Simulation summary

| Crystal | Space group | System | Theory | Remark | Result |
|---|---|---|---|---|---|
| α-Al2O3 | R-3c | S on O's site | DFT-HSE06 | the host's gap may be too narrow | ε(4+/0) − Ev 2.04 eV; Ec − ε(4+/0) 6.08 eV |
| monoclinic HfO2 | P21/c | Ir on Hf's site | DFT-HSE06 | spin-orbit coupling matters here, and is left out; less sure for a partly filled d or f shell; an unsure finite-size correction; the host's gap may be too narrow | ε(3−/5−) − Ev 5.40 eV; Ec − ε(3−/5−) 0.32 eV |
| InAl3P4 | P-43m | interstitial Mg, an ordered alloy | DFT-HSE06 | a lower state may be missing; a less sure level; may be too deep; a charge may not be stable; the host's gap may be too narrow; the guest may have taken a host atom's site; this method missed its lab check | ε(1+/0) − Ev 2.14 eV; Ec − ε(1+/0) 0.26 eV |
| rhombohedral Bi2Te3 | R-3m | Sn on Bi's site | r2SCAN+rVV10 with HSE06 band edges | spin-orbit coupling matters here, and is left out; this method missed its lab check | ε(0/1−) − Ev 0.08 eV; Ec − ε(0/1−) 0.77 eV |